Simulation summary

According to rVV10, orthorhombic NiPtCoFe in Pmmm ((001) plane strained biaxially by +0.75%) has a DOS near EF (about ±0.2 eV) of 0.681 states/eV per atom, an average Fermi velocity of 3.507 10⁵ m/s, a spin polarization around the Fermi energy of -49.09 % and a maximum local spin moment of 2.876 μB. At the GGA-PBE level, orthorhombic NbTaN2 in Pmm2 (at 6 GPa) shows a DOS near EF (about ±0.2 eV) of 0.065 states/eV per atom. At the SCAN level, A15 vanadium-gallium shows a DOS near EF (about ±0.2 eV) of 1.212 states/eV per atom, a spin polarization around the Fermi energy of -41.02 % and a maximum local spin moment of 0.484 μB. At the GGA-PBEsol level, β′-RuTa shows a DOS near EF (about ±0.2 eV) of 0.981 states/eV per atom and an average Fermi velocity of 4.993 10⁵ m/s. According to GGA-PBEsol, tetragonal CdMg2Cu3P4 in P-42m has a DOS near EF (about ±0.2 eV) of 0.485 states/eV per atom. According to PBEsol+SOC, tungsten has a DOS near EF (about ±0.2 eV) of 0.431 states/eV per atom and an average Fermi velocity of 7.969 10⁵ m/s. At the GGA-PBEsol level, tetragonal nickel monoaluminide in P4/mmm (same cell size and shape as TiAl) shows a DOS near EF (about ±0.2 eV) of 0.660 states/eV per atom, an average Fermi velocity of 4.607 10⁵ m/s, a maximum local spin moment of 0.000 μB, a ħω_p (directional average) of 5.703 eV, an ωp (basal plane) of 4.959 eV and a c-axis Drude plasma frequency of 6.956 eV. At the GGA-PBE level, orthorhombic WTiSi4 in Amm2 ((001) plane strained biaxially by -0.8%) shows a DOS near EF (about ±0.2 eV) of 0.582 states/eV per atom, an energy relative to the unstrained structure of 1.867 meV/atom and a direction-averaged in-plane stress σip (positive for tension) of -2.196 GPa.